Computed values

Compound	Symmetry	Theory	Remark	Electron effective mass [mₑ]
Ag4SiGeS6	Cm	PBEsol	-	0.17
CdZnGe2O6	C2/c	BEEF-vdW	-	0.30
monoclinic CaYAgS3	P21/m	HISS	-	0.51
monoclinic ordered Pb3Sn2S3Te1.5Se0.5	Cm	r2SCAN	doubtful: the gap is so narrow that the bands may be inverted	0.12